Simulation summary

Formula & Space group & expt. & Theory & Result \\
\hline
Ba2BN2Cl & R-3m & Ba2BN2Cl (cubic): density = 4.44 g/cm³ (173 K, calculated from X-ray cell) & r²SCAN+rVV10 & crystal density 4.03 g/cm3; energy relative to competing phases -11 meV per atom; cohesive energy Ec 5.33 eV atom⁻¹ \\
YSr2N2 & P-3m1 & - & r²SCAN+rVV10 & crystal density 4.37 g/cm3; energy relative to competing phases 61 meV per atom; cohesive energy Ec 4.75 eV atom⁻¹; total DOS at the Fermi energy 0.15 per eV per atom \\